Compound & Case & Method & Remark & Result \\
\hline
alpha-cristobalite SiO$_2$ (101) surface, single silanol coverage 4.9 /nm² & reaction O-H* + Mo(NMe2)4 → O-Mo(NMe2)3* + HNMe2 (first ligand exchange), 1.63 nm² slab cell & HSE06-D3(BJ)//r²SCAN+rVV10 & not checked against measurements & adsorption energy of the reactant before it reacts (negative values mean binding) -1.01 eV; reaction energy from separated reactants to separated products, best site found -1.16 eV \\
H-passivated Si(100)-(2×1), each dimer atom bonded to one H & reaction Si-H* + SiCl4 → Si-SiCl3* + HCl (ligand exchange on a hydrogen-ended surface), 1.18 nm² slab cell & r²SCAN+rVV10 & not checked against measurements & adsorption energy of the reactant before it reacts (negative values mean binding) -0.29 eV; reaction energy ΔE, separated reactants → separated products 0.47 eV; reaction energy ΔE, separated reactants → adsorbed products (before desorption) 0.30 eV; product desorption energy 0.17 eV \\
Si$_{0.5}$Ge$_{0.5}$(100)-(2×1) slab with every dimer atom bonded to a single Cl & etch step (*Si)2GeCl2 + HCl(g) → (*Si)GeCl3 + *SiH (HCl breaking the Ge-Si back bond; once the site has reacted with 1 Cl2), site with one Ge atom initially bonded to two Cl (2.14, 2.24 Å) and two Si (2.37, 2.46 Å), 1.22 nm² surface cell & rev-vdW-DF2//r²SCAN+rVV10 & not checked against measurements; includes the strain of a crowded layer; one random arrangement of the alloy & ΔE$_{ads}$ before reaction (negative if bound) -0.17 eV; ΔE$_{rxn}$ (separated reactants → product) -0.68 eV \\
H-terminated Ge(001)-(2×1) & reaction GeH2(g) + H* → GeH3* (insertion in a surface bond) at a surface Ge atom, 2.56 nm² slab cell & RPBE//r²SCAN+rVV10 & not checked against measurements & adsorption energy of the reactant before it reacts (negative values mean binding) -0.43 eV; reaction energy ΔE, separated reactants → product -1.81 eV \\